Computed values

| compound | space group | case | method | remark | result |
|---|---|---|---|---|---|
| Rh7Ba3B2 | #12 | neutral barium monovacancy (V_Ba) (20-fold site), pure-element reservoirs, 36-atom supercell | DFT (r2SCAN) | - | formation energy 2.45 eV |
| (010) Mg2B surface | #12 | slab thickness = 9.4 Å | DFT-PBEsol | doubtful | density of states within about 0.2 eV of the Fermi level 0.349 states/eV per atom |
| ordered TiPtGe0.75Si0.25 | #160 | vanadium-for-titanium substitution (site 1 of 4), 1-in-12 replacement | DFT-PBEsol | - | net spin moment of the cell 1 μB; largest spin moment on one atom 0.991 μB |
| (100) Bi4Sc5Te surface | #87 | slab thickness = 9.3 Å | N12 | doubtful: it includes the strain energy of another functional's geometry | surface energy 0.65 J/m² |
| SnAl3V12 | #47 | neutral aluminum monovacancy (v_Al) (site 1 of 2), pure-element reservoirs, 32-atom supercell | DFT (LDA) | doubtful: it includes the strain energy of another functional's geometry | formation energy 3.99 eV |
| CaYIr4 | F-43m | neutral H interstitial, 24-atom cell, from the pure elements | OFR2 | doubtful: it includes the strain energy of another functional's geometry | formation energy 0.20 eV |
| GaSc6N7 | #12 | sulfur-for-nitrogen substitution (S_N) (site 4 of 4), 1-in-21 replacement | PET-OMat-S (machine-learned potential) | - | substitution energy 1.19 eV |
| Ga3Pd2Y2 | #12 | neutral palladium-on-yttrium antisite defect (Pd_Y), periodic cell with 28 atoms | DFT-PBEsol | - | density of states within about 0.4 eV of the Fermi level 0.516 states/eV per atom |
| Ni3Ca2As4 | #99 | germanium-for-arsenic substitution (Ge_As) (5-fold site), 1-in-16 replacement | DFT-PBEsol | - | substitution energy 0.42 eV |
| RuNi2Cu | Cm | Pt substituting for Cu, 1 in 9 | GAM | doubtful | net spin moment of the cell 17.1 μB |
| Ni8Co3 | #12 | - | hybrid DFT (HSE06) | - | net magnetic moment 1.11 μB per atom |
| In2Al2N3P | Pm | neutral N-on-P antisite, 32-atom cell | DFT (r2SCAN) | - | mean outward shift of the defect site's first shell of neighbours -0.287 Å; largest shift of a host atom 0.332 Å |